Calculated properties

Q: What does PBE+D3(BJ) give for a sheet of BiSbTe3 [R3m] (1 layer)?
A: The direction-averaged hole mass mh (harmonic mean) is 0.365 m_e.

Q: What does LDA give for orthorhombic ordered PbZr0.5Ti0.5O3 [Amm2] (remark: doubtful)?
A: The direction-averaged hole mass mh (harmonic mean) is 0.562 m_e.

Task: estimate the r2SCAN result for NaInS2 [R-3m] (remark: doubtful).
Answer: direction-averaged hole mass mh (harmonic mean) 0.786 m_e

Q: What does revTPSS give for monoclinic yttrium scandium aluminum nitride (YSc2Al2N5) [C2/m]?
A: The direction-averaged hole mass mh (harmonic mean) is 0.415 m_e.

Q: What does LAK give for orthorhombic ordered Li4Si0.5Ge0.5O4 [Amm2] (remark: doubtful)?
A: The direction-averaged hole mass mh (harmonic mean) is 3.131 m_e.

Q: What does rev-vdW-DF2 give for orthorhombic ordered W0.5Mo0.5Te2 [Pmmn] (remark: doubtful)?
A: The direction-averaged hole mass mh (harmonic mean) is 1.490 m_e.

Task: estimate the PBEsol result for orthorhombic ordered Hf0.5Zr0.5SnS4 [C222] (remark: doubtful).
Answer: direction-averaged hole mass mh (harmonic mean) 1.387 m_e

Task: estimate the PBE result for monoclinic ordered Sn0.75Si0.25S2 [C2] (remark: doubtful).
Answer: direction-averaged hole mass mh (harmonic mean) 2.651 m_e

Q: What does BLYP give for orthorhombic Cu2Ag2SO [Cmm2]?
A: The direction-averaged hole mass mh (harmonic mean) is 0.542 m_e and the ω_max(Γ) of the simulation cell is 554.9 cm^-1.

Task: estimate the PBE+D3(BJ) result for orthorhombic SiCO4 [C222_1].
Answer: direction-averaged hole mass mh (harmonic mean) 1.906 m_e

Q: What does GLLB-SC give for a 2D sheet of monoclinic ordered WS0.5Se1.5 [C2/m] (N = 2 layers)?
A: The direction-averaged hole mass mh (harmonic mean) is 1.087 m_e.

Q: What does LDA give for CaMg2S3O12 [P63/m] (remark: doubtful)?
A: The direction-averaged hole mass mh (harmonic mean) is 4.342 m_e.